First-principles data

At the transition-state theory on r2SCAN-D4//PBE0-D3(BJ) level, the gas-phase reaction RhCp(cod) + H2 → RhH(cod) + CpH (cod: 1,5-cyclooctadiene) (remark: not checked against measurements; the saddle lies below the separated products; oxidative addition wasn't searched) shows a log10 of the reaction frequency per molecule (s⁻¹) in 100 Pa of co-reactant at 200 °C of -12.7, a log10 of the reaction frequency per molecule (s⁻¹) in 100 Pa of co-reactant at 300 °C of -8.8 and a log10 of the reaction frequency per molecule (s⁻¹) in 100 Pa of co-reactant at 400 °C of -6.6.